Computed values

- orthorhombic Bi₂MgO₅ in Cmcm, orthorhombic: r²SCAN Mg quadrupolar coupling constant CQ (absolute value) 5.38 MHz, highest Mg NQR frequency 1.55 MHz
- monoclinic Rb₂HgZn₂Se₄ in C2/m, monoclinic: r2SCAN+rVV10 Zn quadrupolar coupling constant CQ (absolute value) 7.73 MHz, highest Zn NQR frequency 2.07 MHz